DFT results

- Pd3Pt3Fe2 in P4mm: r2SCAN net moment 1.1 μB per atom